First-principles data

When Cl on C's site in 3C-SiC (space group F-43m) (in its lowest form at each charge) is calculated with HSE06 (remark: not checked against measurements), the relaxation volume ΔV_rel of the +1 charge state, Fermi energy at the valence band edge is 10.8 Å^3, the relaxation volume in charge state +1 with the Fermi level at the conduction band minimum is 10.4 Å^3, the linear strain dependence of the formation energy under in-plane biaxial tension on (001), defect charge +1, Fermi level pinned at the valence band edge is -207 meV/% and the slope of defect formation energy vs. tensile strain, uniaxial stress along [110], charge +1, Fermi level at the valence band edge is -109 meV/%.
When Hf-site Mg neighboring an O vacancy (Mg_Hf–V_O) in ferroelectric orthorhombic HfO2 (in its lowest form at each charge) is calculated with r2SCAN (remark: not checked against measurements), the relaxation volume ΔV_rel of the -1 charge state, Fermi energy at the valence band edge is 0.4 Å^3 and the relaxation volume in charge state -1 with the Fermi level at the conduction band minimum is -1.4 Å^3.
When S at a substitutional site (S_Si) in diamond cubic Si (space group Fd-3m, cubic) (in its lowest form at each charge) is calculated with DD-r²SCAN, the relaxation volume ΔV_rel of the +1 charge state, Fermi energy at the valence band edge is 0.0 Å^3, the relaxation volume in charge state +1 with the Fermi level at the conduction band minimum is -2.7 Å^3, the linear strain dependence of the formation energy under in-plane biaxial tension on (001), defect charge +1, Fermi level pinned at the valence band edge is 0 meV/% and the slope of defect formation energy vs. tensile strain, uniaxial stress along [110], charge +1, Fermi level at the valence band edge is 0 meV/%.